{"compound": "bare Ir(111) surface", "system": "surface Ir atom (bonded to 9 Ir, and to Co of the adsorbate; level with the adsorbate-free surface's top heavy atom; one of 2 alike) beside intact adsorbed CoCp2, coverage 0.98 per nm²", "method": "r²SCAN ΔSCF on r²SCAN+rVV10 geometries", "remark": "its lab check passed, but had no case like this; partly dissociated, with a bond stretched by over 18%; may be in another magnetic state", "Ir 4f7/2 BE (vs. EF, one-point calibration to experiment) [eV]": 60.33, "EB(Ir 4f7/2) − EB(substrate Ir 4f7/2) [eV]": -0.48, "initial-state Ir 4f7/2 chemical shift referenced to the substrate signal [eV]": -0.49, "final-state relaxation term in BE(Ir 4f7/2) − BE(substrate Ir 4f7/2) [eV]": 0.01}